formula  symmetry  case  theory  remark  result
side-chain bond scission in cyclo[C(C(CH3)2)CHCHC(CH3)(O)CHCH]* to form cyclo[C(C(CH2)(CH3))CHCHC(CH3)(O)CHCH]* and H* on Ru(10-11)  -  -  rev-vdW-DF2  -  TS C···H distance (bond cleavage) 1.50 Å; magnitude of the imaginary vibrational wavenumber at the saddle point, slab kept rigid 958 cm⁻¹; net atomic Bader charges summed over the adsorbate in the transition state -1.06 e; ZPE correction to the forward barrier -0.14 eV
gaseous GeH2(SiMe3)  -  name: dihydrido(trimethylsilyl)germanium  ωB97M-V//ωB97X-D3(BJ)  not checked against measurements  EA_adiab 1.71 eV
pyrrole adsorbed on amorphous SiO2 with 4.1 F per nm²  -  coverage 0.69 per nm², intact  r2SCAN+rVV10  one small patch, and a learned potential made the glass; the surface is metastable, as it has a lower form  net atoms-in-molecules (Bader) charge on the adsorbate 0.04 e; vacuum level shift upon adsorption -0.02 eV
gaseous SeO2Cl  -  name: chlorodioxoselenium  B2GP-PLYP-D3(BJ)//ωB97X-D3(BJ)  -  EA_adiab 4.54 eV
dipolar dissociation (DD) channel e⁻ + La(NH2)2 → [NH2]⁻ + [La(NH2)]⁺ + e⁻ (gas phase)  -  -  r2SCAN-D4//ωB97X-D3(BJ)  not checked against measurements  thermochemical threshold E_th(0 K) 8.38 eV
gas-phase reaction InCl2(OtBu) → InCl2(OH) + Me2C=CH2  -  -  PBE0-D3(BJ)  not checked against measurements  ΔH_rxn at 298 K 68.8 kJ/mol; ΔrS(298 K, 1 bar) 188 J/(mol K)
the reaction Al(N(CH3)2)(Me-amd)* → Al(N(CH3)2)* + Me-amd* on Al-terminated RuAl(100)  -  Me-amd: N,N'-dimethylacetamidinate  harmonic transition-state theory on RPBE//rev-vdW-DF2  -  log10 of the forward rate constant in s⁻¹ at 200 °C 9.9; log10 of the forward rate constant in s⁻¹ at 300 °C 10.6; log10 of the forward rate constant in s⁻¹ at 400 °C 11.1; log10(k_rev/s⁻¹) at 300 °C, per site at unit coverages 4.0
D022 niobium trialuminide  No. 139  D022 structure  RPBE + Boltzmann transport  the same calculation in r2SCAN missed its lab check  electron mean free path in the a direction at 295 K, as the ρλ product over the electron-phonon resistivity 30.5 nm; EMFP at 295 K, ∥ c (ρλ product / phonon-limited resistivity) 25.4 nm; a-axis electron mean free path at 295 K (current-weighted average) 38.6 nm; current-weighted electron mean free path along the c axis at 295 K 38.5 nm
amorphous phase of In-Ga-Zn-O with 2:1:1 cation stoichiometry  -  O atom (bonded to 1 In and 3 Zn; 2.99 Å from the defect) at an O vacancy holding one H (charge -1; as H on metal; the missing O was bonded to 1 In, 1 Ga and 1 Zn; nearest metals Zn at 1.9 Å, In at 2.2 Å, Ga at 2.4 Å, Ga at 3.0 Å and Ga at 3.4 Å)  r2SCAN  such values missed their lab check; a learned potential made the glass; metals trap two of the electrons, and in HSE06 such forms are almost never as stable as charge +1; includes a lasting rearrangement of the glass  NQCC C_Q for ¹⁷O -2.50 MHz; asymmetry parameter of the nuclear quadrupole interaction 0.57
tetragonal P42/nmc ZrO2 with Sr substituting 3.12% of the cation sites and charge-compensating vacancies on 1.56% of the O sites  -  clamped to the polar phase's (111) plane at +2% biaxial strain, in its own lowest orientation, one quasi-random Zr31SrO63 cell  r2SCAN+rVV10  the tetragonal cell is distorted, and is tetragonal only on average  mean Born charge of strontium 2.63 e; mean Born charge of zirconium 5.36 e; mean Born charge of oxygen -2.68 e
reaction IrH(PF3)4(g) + 2 SiH2I2(g) → IrSi(s) + SiI4(g) + 4 PF3(g) + 5/2 H2(g)  -  -  optB88-vdW//rev-vdW-DF2  this method missed its lab check, putting depositions too far uphill  ΔE_elec of reaction 0.58 eV; ΔG_rxn (200 °C, each gas at 1 bar) -2.68 eV; ΔG_rxn (300 °C, each gas at 1 bar) -3.28 eV; ΔG_rxn (400 °C, each gas at 1 bar) -3.88 eV
coherent rutile TiO2/SnO2 multilayer with periodic (100) stacking  -  3 and 1 cation planes in turn, stress-free, space group P2  PBEsol  not checked against measurements  lowest optical phonon frequency ω(Γ) for the 48-atom cell with no LO-TO correction 68 cm⁻¹; Gamma-point frequency of the top optical branch (48-atom cell, nonanalytic term omitted) 791 cm⁻¹
an isolated pair of neutral S and In atoms  -  lowest electronic state found, spin-unrestricted  scalar-relativistic r2SCAN  the basis may hold a barely bound electron too tightly  expectation value of S² at a separation of 0.45 Å 0.75
one Li atom on free-standing pristine monolayer GaSe  -  -  HSE06+rVV10 on r2SCAN+rVV10 geometries  not checked against measurements  activation energy for penetration of the sheet from the site where it lands 0.91 eV
isolated neutral Li–Si atom pair  -  lowest electronic state found, positive if the Si end is positive  scalar-relativistic r2SCAN  -  permanent dipole moment (PDM) at R = 2 Å -4.96 D
bare (110) face of InP  -  N atom (in C6H18HfN3; bonded to 2 C and Hf, and to In of the surface) of the adsorbed product of the step Hf(NMe2)4 → Hf(NMe2)3* + NMe2*, coverage 0.68 per nm²  HSE06 ΔSCF on r2SCAN+rVV10 geometries  not checked against measurements; the product may have lower forms  N 1s core-level shift with respect to N bound to 2 C and Hf in gas-phase Hf(NMe2)4 0.64 eV